Calculated properties

* Li3UO4 (space group I4/mmm, no. 139): PBEsol+U (remark: doubtful; without LO-TO splitting) highest-frequency Γ mode without LO–TO splitting 598 cm^-1